crystal & system & functional & remark & change in work function after coating (Δφ) [eV] \\
\hline
bare Cu(111) & ordered monolayer of the phosphonic acid C18H39O3P (R-PO(OH)2 → RPO3H* + ½ H2, R = octadecyl), 3.64 molecules per nm², 1 per cell & optB88-vdW on rev-vdW-DF2 geometries & this kind of calculation missed its lab check; such changes were mostly too negative; noisy by about 0.05 eV & -0.95 \\